DFT (r2SCAN) predicts that La2Pd4CuP3 (P-4m2) has a principal component of the electric field gradient at the lanthanum site of 0.22 ×10²¹ V/m², a lanthanum electric field gradient (EFG) asymmetry parameter of 0.23, a magnitude of the La quadrupole coupling constant of 1.11 MHz, a highest nuclear quadrupole resonance frequency of lanthanum of 0.236 MHz, a principal component of the electric field gradient at the copper site of 3.61 ×10²¹ V/m² and a copper electric field gradient (EFG) asymmetry parameter of 0.00.